Sm-type lithium metal by vdW-DF -> density of states within about 0.2 eV of the Fermi level 0.490 states/eV per atom, mean Fermi velocity 7.748 10⁵ m/s